First-principles data

formula & space group & system & theory & bulk modulus [GPa] & expt. \\
\hline
CeMn7Pt24 & Pm-3m, no. 221 & - & r2SCAN meta-GGA & 219 & - \\
BaRu2As2 & Fddd & - & r2SCAN meta-GGA & 109 & - \\
N$_2$NaTa & #33 & - & r2SCAN meta-GGA & 70 & - \\
BaLaRu$_2$SSnZr$_3$ & #129 & - & r2SCAN meta-GGA & 80 & - \\
AlC$_2$ClNb$_2$Sc$_2$ & #194 & - & GGA-PBEsol & 139 & - \\
MnFe3CoAs4 & Cm & - & r2SCAN meta-GGA & 71 & - \\
Dion–Jacobson phase CsNb$_3$O$_{10}$Sr$_2$ & - & - & r2SCAN meta-GGA & 97 & - \\
Li$_2$O$_6$SiTe & #146 & - & r2SCAN+rVV10 & 108 & - \\
Mg$_2$O$_4$Pb & #227 & - & r2SCAN meta-GGA & 142 & - \\
N$_3$Y$_2$Zr$_2$ & #12 & - & r2SCAN meta-GGA & 158 & - \\
Al2TeO6 & P42/mnm & - & r2SCAN+rVV10 & 232 & - \\
PbPt$_8$ & #164 & without spin polarization & r2SCAN meta-GGA & 227 & - \\
Sc8ThN9 & I4/mmm & - & r2SCAN meta-GGA & 199 & - \\
NNaO$_3$ & #62 & - & r2SCAN+rVV10 & 32 & NNaO3 (R-3c): bulk modulus = 26.7 GPa \\
AlIr$_2$Sc & #225 & - & r2SCAN meta-GGA & 213 & - \\
C$_5$OZr$_6$ & #12 & - & r2SCAN meta-GGA & 227 & - \\
CoFe$_3$Y$_2$ & #166 & - & r2SCAN meta-GGA & 105 & - \\
Mg$_2$S$_3$Tl$_2$ & #166 & - & r2SCAN meta-GGA & 25 & - \\
La2GaAlN4 & I-4 & - & r2SCAN meta-GGA & 136 & - \\
S$_3$Se$_3$Zr$_2$ & #6 & - & r2SCAN meta-GGA & 30 & - \\
Ta4Pt2C3 & P-3m1 & - & r2SCAN meta-GGA & 269 & - \\
B$_2$C$_2$Mg & #64 & - & r2SCAN meta-GGA & 165 & - \\
1T-ZrTe2 & P-3m1 & - & r2SCAN+D4 & 24 & - \\
Be$_2$MgO$_8$P$_2$ & #14 & - & r2SCAN meta-GGA & 102 & - \\